Compound, System, Theory, Remark, Result
amorphous InZnO_x (In/Zn = 1/1), "O atom (bonded to 1 In and 2 Zn at 1.91 to 2.03 Å), defect-free, melt-quenched sample 2", LAK on r2SCAN geometries, such values missed their lab check; a learned potential made the glass, quadrupole coupling C_Q of ¹⁷O 4.08 MHz
Bernal-stacked bilayer BN in the parallel Ab Bc configuration, "stacking listed bottom to top, anions in uppercase, symmetric dual-gate doping, electronic temperature 300 K, fixed atomic positions", DFT-LDA, not checked against measurements, share of the carriers on layer 1 from the bottom with 3×10¹³ holes per cm² 0.69; share of the carriers on layer 2 from the bottom with 3×10¹³ holes per cm² 0.31; share of the carriers on layer 1 from the bottom with 1×10¹³ holes per cm² 0.82; share of the carriers on layer 2 from the bottom with 1×10¹³ holes per cm² 0.18; share of the carriers on layer 1 from the bottom with 0.3×10¹³ holes per cm² 0.88; share of the carriers on layer 2 from the bottom with 0.3×10¹³ holes per cm² 0.12